Calculated properties

Compound & Symmetry & Functional & Result \\
\hline
PoTeCl2 & C2/m & r²SCAN+D3(BJ) & largest normal-mode wavenumber at the simulation cell's Brillouin-zone center 290.2 cm^-1; mixing energy relative to PoCl and TeCl in the C2/m structure -5.494 meV/atom \\
rocksalt germanium telluride & - & r²SCAN & largest normal-mode wavenumber at the simulation cell's Brillouin-zone center 84.94 cm^-1 \\
Rb2SeCl4I2 & I4/mmm, no. 139 & PET-OMat-S+D3(BJ) (machine-learned potential) & largest normal-mode wavenumber at the simulation cell's Brillouin-zone center 256.6 cm^-1 \\
WRuO4 & I4_1md, no. 109 & PET-OMAD-S (machine-learned potential) & largest normal-mode wavenumber at the simulation cell's Brillouin-zone center 844.7 cm^-1 \\